Calculated properties

orthorhombic Sc$_4$NiSi$_8$ in Pmm2, #25 by DFT-r2SCAN => unscreened free-carrier plasma energy ħω_p 4.20 eV, smallest principal value of unscreened ħω_p 2.07 eV, lowest plasmon excitation energy 17.25 eV, solar absorptivity of the opaque material 43 %, T$_{vis}$ of a 10 nm film 22 %, hyperbolic bandwidth 0.00 eV
triclinic C$_{10}$H$_7$Br$_2$NO$_2$ in P-1, #2 by r2SCAN+rVV10 => bulk modulus 13 GPa
tetragonal FeRh$_5$Zn$_4$ in P4/mmm, #123 by DFT-r2SCAN => d ln M/d ln V 0.37, bulk modulus B 199 GPa
cubic CaAgAuSn in F-43m, #216 by DFT-r2SCAN => distance between the nearest silver and tin atoms 3.03 angstrom, distance between the nearest calcium and silver atoms 3.03 angstrom, distance between the nearest calcium and gold atoms 3.03 angstrom
triclinic BaAgF$_5$ in P-1, #2 by DFT-r2SCAN => bulk modulus 37 GPa
(NH4)2PaF7 in P21/c by r2SCAN+rVV10 => theoretical lowest direct bandgap including spin-orbit interaction 4.30 eV
monoclinic Sc$_2$Cr$_4$Ge$_3$C$_3$ in C2/c, #15 by DFT-r2SCAN => V$_{zz}$ at the Sc nucleus -1.07 ×10²¹ V/m², asymmetry parameter η of the Sc EFG tensor 0.73, Sc quadrupolar coupling constant C$_Q$ (absolute value) 5.71 MHz, highest nuclear quadrupole resonance frequency of scandium 1.15 MHz
monoclinic C$_{10}$H$_9$Cl$_4$N$_3$Pt in P2$_1$/m, #11 by r2SCAN+rVV10 => formation energy per atom -0.2 eV/atom